compound & space group & system & theory & remark & result \\
\hline
hydroxylated ZrO₂(1̄11) in the monoclinic phase, with 4.5 bridging OH/nm² & - & bis(cyclopentadienyl)dihydridomolybdenum adsorbed, 1.33 nm² surface unit cell & transition-state theory on rev-vdW-DF2//r2SCAN+rVV10 & not checked against measurements; includes a rearrangement of the surface & E_a(molecular desorption, 250 °C) in the Arrhenius rate law 0.74 eV; base-10 logarithm of the rate constant for desorption of the intact molecule in s⁻¹ at 150 °C 8.5; base-10 logarithm of the rate constant for desorption of the intact molecule in s⁻¹ at 250 °C 10.2; base-10 logarithm of the rate constant for desorption of the intact molecule in s⁻¹ at 350 °C 11.3; base-10 logarithm of the rate constant for desorption of the intact molecule in s⁻¹ at 450 °C 12.1 \\
reaction TaH₂Cl₃(g) + e⁻ → TaH₂Cl₂(g) + Cl⁻(g) & - & - & B2GP-PLYP-D3(BJ)//ωB97X-D3(BJ) & not checked against measurements & reaction threshold energy from thermochemistry at 0 K 0.72 eV \\
an isolated pair of neutral S and Tc atoms & - & lowest electronic state found, head-on collision, by centre-of-mass energy & scalar-relativistic MP2 & not checked against measurements & distance of closest approach r_0 at E = 1000 eV 0.541 Å; distance of closest approach r_0 at E = 3000 eV 0.3698 Å \\
Sr₃Ti₂O₇ (Ruddlesden-Popper) & - & sp. gr. I4/mmm, zero external stress, indexed on the ideal Ruddlesden-Popper cell, b ≥ a & DFT (PBEsol) & - & length of lattice vector a 3.886 Å; unit cell parameter b 3.886 Å; lattice constant c 20.222 Å; cell volume per formula unit 152.72 Å³ \\
wurtzite AlN & P63mc & Zr on Al's site, net spin 1 μB at charge 0 and 2 μB at charge -1 & HSE06 hybrid DFT & such values missed their lab check & relaxation energy in charge state 0, from the equilibrium geometry of charge state -1 0.73 eV; HR factor, q = 0, starting at the q = -1 geometry 15; accepting-mode phonon energy ħΩ for charge state 0, along the 0/-1 configuration coordinate 41 meV; relaxation energy in charge state -1, from the equilibrium geometry of charge state 0 0.67 eV; HR factor, q = -1, starting at the q = 0 geometry 14; accepting-mode phonon energy ħΩ for charge state -1, along the 0/-1 configuration coordinate 40 meV \\
reactant complex of the gas-phase reaction Ru(chd)(CO)2 + Si(OH)3(Si(OH)3) → Ru(Si(OH)3)2(chd)(CO)2 & - & singlet; second reactant: a molecular model of an oxygen vacancy, which is an Si-Si bond; surface modeled: silica; chd: 1,3-cyclohexadiene & ωB97M-V//ωB97X-D3(BJ) & not checked against measurements & ΔH_298 with respect to the isolated reactants -75.7 kJ mol⁻¹ \\
Si(100)-(2×1):NH₂,H with one NH₂ and one H per dimer and the NH₂ groups aligned along one side of the row & - & reaction N-H* + Hf(NEtMe)4 → N-Hf(NEtMe)3* + HNEtMe (first ligand exchange), surface cell area 1.18 nm² & r2SCAN+rVV10 & this method missed its lab check on barriers & effective energy barrier including the desorption step (largest climb from any state to any later state) 0.44 eV \\
CdS & P6₃mc & substitutional Co solute on the Cd site at the (0001) deformation fault (I2), net charge 0 e & HSE06 on r2SCAN geometries & not checked against measurements & ΔE_seg (site adjacent to the fault plane, nearest position, negative = segregation favored) -0.007 eV \\
coincidence interface of Al-terminated θ-CuAl2(001) with Ti(0001) & - & coincidence lattice with 3:15 surface cells, θ = 15°, ε(Ti) = 0.1%, -3.6% & r2SCAN+rVV10 & the same calculation in r2SCAN missed its lab check; an idealized interface; the partner is strained, as a thick film wouldn't be; the partner has distorted; the interface was relaxed in a higher electronic state & work of adhesion of the interface 3.64 J/m^2 \\
isolated neutral H–Cu diatomic system & - & lowest potential curve found, separated-atom asymptote set to zero & scalar-relativistic PBE0 & not checked against measurements & interaction potential at an internuclear distance of 1.2 Å -1.959 eV \\
Ni(111) slab, initially bare, with S surface coverage of 4.8 atoms per square nanometre & - & surface unit cell of 0.62 nm² & r2SCAN+rVV10 & - & ⟨q_Bader⟩ before modification, surface Ni sites taking up 1 added S -0.04 e; post-modification mean Bader charge of surface Ni bound to 1 added S 0.10 e; initial mean bond distance to back-bonded Ni neighbors, intact bonds, for surface Ni that takes up 1 added S 2.445 Å; average backbond length to Ni after the modification for surface Ni bound to 1 of the added S (intact backbonds only) 2.453 Å \\
oxygen-deficient ferroelectric o-phase Hf₀.₅Zr₀.₅O₂ (Pca2_1), uncompensated, O-site vacancy fraction 3.12% & - & (111) film, equibiaxial strain -2%, one SQS realization, cell contents Hf₁₆Zr₁₆O₆₂ & r2SCAN+rVV10 & not checked against measurements & average clamped static dielectric constant 21.8; static relative permittivity ε_r along the film normal at constant strain 23.0; ⟨ε_∞⟩ 5.31; long-axis (a) static dielectric constant, strain-clamped 19.3; static dielectric constant along b at fixed strain 23.0; static dielectric constant along the polar c axis at fixed strain 23.1 \\
amorphous In-Zn oxide (In:Zn = 1:1) & - & Zn atom (bonded to 4 O at 1.99 to 2.05 Å), defect-free, quenched sample 3 & HSE06 on r2SCAN geometries & such values missed their lab check; a learned potential made the glass; the sign means little, as η is near 1 & ⁶⁷Zn quadrupole coupling C_Q (eQV_zz/h) 21.5 MHz \\
freestanding (110)-oriented Hf₀.₅Zr₀.₅O₂ thin film 8 cation layers thick, cut from the ferroelectric orthorhombic Pca2_1 phase & - & c-axis polarization, alternating hafnium and zirconium planes, H₂O uptake of 1 per 37 Å² per side & r2SCAN on r2SCAN+rVV10 geometries & the same calculation in r2SCAN+rVV10 missed its lab check & surface energy (mean of both faces, relative to the crystal and free H2O at 0 K) 0.79 J/m^2; energy of adsorption on the initially bare film, per H₂O (negative when energetically favoured) -2.139 eV \\
V_O containing one H in amorphous In_1Ga_3Zn_6O_x & - & mean over sites, E_F = E_CBM, vs. ½O₂ and ½H₂ & DD-PBE0 & a learned potential made the glass; not checked against measurements & energy of formation for charge state +1 3.87 eV \\
Al adatom on the terminating Ca layer of the I4/mmm Al₄Ca(001) slab & - & unreconstructed surface, lowest-energy termination & DFT (PBEsol) & not checked against measurements; this ideal face wouldn't be stable in equilibrium & effective formation energy for the stoichiometric composition of the bulk at 300 °C, relative to that bulk 1.05 eV \\